ScAgTe2 (R3m)
functional: SevenNet-0 (machine-learned potential)
formation energy: -0.84 eV/atom